We ran HISS on BaAu4In6 (P-6m2, No. 187) (remark: doubtful) and found that its DOS near EF (about ±0.4 eV) is 0.330 states/eV per atom. When a Ni_Fe center in CsCl-type iron monosilicide (substitution level 1/16) is calculated with DFT (r2SCAN) (remark: doubtful: the average over energy may be far from the value at the Fermi level itself, and can even change the other way), the DOS near EF (about ±0.4 eV) is 0.368 states/eV per atom. When molybdenum monophosphide (P3m1, No. 156) is calculated with SCAN, the DOS near EF (about ±0.4 eV) is 0.389 states/eV per atom. We ran optB88-vdW on a neutral V_Sb center (5-fold site) in LaIrRhSb2 (P4/nmm, No. 129) (supercell size: 30 atoms) and found that its DOS near EF (about ±0.4 eV) is 0.649 states/eV per atom. We ran DFT (r2SCAN) on a Mo_W center in WRh3 (P63/mmc, No. 194) (substitution level 1/6) and found that its DOS near EF (about ±0.4 eV) is 0.704 states/eV per atom. We ran DFT (PBEsol) on Fe12PtPd3 (Im-3m, No. 229) and found that its DOS near EF (about ±0.4 eV) is 1.196 states/eV per atom, its electron spin polarization in an energy window around EF is -39.02 % and its largest local spin magnetic moment μ_spin is 2.696 μ_B. We ran DFT (r2SCAN) on a neutral V_Co center in RuIr2Co (I-4m2, No. 119) (supercell size: 32 atoms) and found that its DOS near EF (about ±0.4 eV) is 1.187 states/eV per atom. When Ti2In2P (R-3m, No. 166) is calculated with SOGGA11, the DOS near EF (about ±0.4 eV) is 0.703 states/eV per atom. We ran optB88-vdW on a neutral v_Mo center in ordered V3W0.5Mo0.5 (Amm2, No. 38) (supercell size: 32 atoms) and found that its DOS near EF (about ±0.4 eV) is 1.348 states/eV per atom. When a neutral Ag_Al center (site 3 of 3) in Y2AgAl8 (P4/mmm, No. 123) (supercell size: 33 atoms) is calculated with DFT (PBEsol), the DOS near EF (about ±0.4 eV) is 0.308 states/eV per atom. We ran r2SCAN+D3(BJ)+SOC on Sb substituting for S (site 3 of 5) in Sn4S5SeTe2 (Pm) (1 in 10) and found that its DOS near EF (about ±0.4 eV) is 0.224 states/eV per atom. We ran DFT (PBEsol) on a neutral V_Zn center (site 3 of 3) in ScAu4Zn3 (P4/mmm, No. 123) (supercell size: 32 atoms) and found that its DOS near EF (about ±0.4 eV) is 0.375 states/eV per atom. We ran rev-vdW-DF2 on a neutral V_La center in SrLaCoH6 (F-43m, No. 216) (supercell size: 36 atoms) and found that its DOS near EF (about ±0.4 eV) is 0.308 states/eV per atom and its largest local spin magnetic moment μ_spin is 0.000 μ_B. When a neutral C_i center in Mg2Rh2Si (P4/mbm, No. 127) (supercell size: 40 atoms) is calculated with DFT (r2SCAN), the DOS near EF (about ±0.4 eV) is 0.292 states/eV per atom. We ran r2SCAN+rVV10 on MnAsSe4 (P-1, No. 2) and found that its DOS near EF (about ±0.4 eV) is 0.307 states/eV per atom, its electron spin polarization in an energy window around EF is 11.62 % and its largest local spin magnetic moment μ_spin is 3.166 μ_B. We ran hybrid DFT (HSE06) on a neutral Sc_i center in scandium monogermanide (Pnma, No. 62) (supercell size: 32 atoms) and found that its DOS near EF (about ±0.4 eV) is 0.402 states/eV per atom. We ran HSE03 on a neutral Al-on-Au antisite (8-fold site) in YAu2Al4Si (P4/nmm) (32-atom cell) and found that its DOS near EF (about ±0.4 eV) is 0.215 states/eV per atom. We ran DFT (PBEsol) on a neutral Bi_i center in Mg2RhBiO6 (R3, No. 146) (supercell size: 40 atoms) and found that its DOS near EF (about ±0.4 eV) is 0.331 states/eV per atom. We ran DFT (PBEsol) on MgCr5Se8 (I-4m2, No. 119) and found that its DOS near EF (about ±0.4 eV) is 0.306 states/eV per atom, its electron spin polarization in an energy window around EF is 98.02 % and its largest local spin magnetic moment μ_spin is 3.478 μ_B. We ran LAK on SrCaMg5Ag (Pm, No. 6) and found that its DOS near EF (about ±0.4 eV) is 0.480 states/eV per atom. When a neutral V_Ru center (site 2 of 7) in Ti3Ta2Nb2Ru7 (Pm, No. 6) (supercell size: 28 atoms) is calculated with DFT (r2SCAN), the DOS near EF (about ±0.4 eV) is 0.564 states/eV per atom. We ran DFT (LDA) on tetragonal iron disilicide and found that its DOS near EF (about ±0.4 eV) is 0.405 states/eV per atom. We ran r2SCAN+SOC on a Sn_Si center (site 1 of 2) in La2PtAl6Si4 (R-3m, No. 166) (substitution level 1/16) and found that its DOS near EF (about ±0.4 eV) is 0.265 states/eV per atom. When Pb substituting for Ge in Heusler FeCo2Ge (Fm-3m) (12.5% Pb) is calculated with DFT (PBEsol), the DOS near EF (about ±0.4 eV) is 1.111 states/eV per atom, the electron spin polarization in an energy window around EF is -64.78 %, the cell spin magnetic moment is 42.9 μ_B and the largest local spin magnetic moment μ_spin is 2.786 μ_B.